1. bulk AlN (P63mc) in which phosphorus occupies 2.78% of the nitrogen positions (impurity density 1.3×10²¹ cm⁻³), periodic dopants in charge state q = 0, undoped lattice parameters from r2SCAN, w/o SOC: HSE06 on r²SCAN geometries (remark: not checked against measurements; the valence band edge is ill-defined) computed mean energy of the second-lowest P p level in the gap (above the valence band edge) 0.69 eV, computed bottom of the second-lowest P p level in the gap (above the valence band edge) 0.54 eV, computed top of the second-lowest P p level in the gap (above the valence band edge) 0.85 eV, filling of the second-lowest P p level in the gap 100 %, share on P of the second-lowest P p level in the gap 37 %